- V_O with 2 added F near the a-HfO2/a-SiO2 interface, depth in a-HfO2 = 2.7 Å, relative to interface 1: r2SCAN (remark: one site in one model; the glass itself may hold the carrier; includes a wider rearrangement of the stack; involves a charge at which the stack's own anions bond to each other; the same calculation in HSE06 missed its lab check) +2/0 trap level above the valence band edge of amorphous HfO2 0.28 eV